Computed values

uncovered (110) face of tantalum, surface Ta atom (bonded to H and 10 Ta, and to N and Si of the adsorbate; 0.2 Å above the adsorbate-free surface's top heavy atom) beside reacted trisilylamine (split into H3NSi3 (on Ta) and 6 × H (on Ta)), coverage 0.81 per nm² | r2SCAN on r2SCAN+rVV10 geometries (remark: other products may be lower) | Bader charge on Ta in the ground state 0.57 e | final-state partial charge on Ta from Bader analysis, including the charge of the core hole -0.15 e